According to AK13, CdAlAsS (R3m, rhombohedral) has a calculated energy gap of 2.8 eV.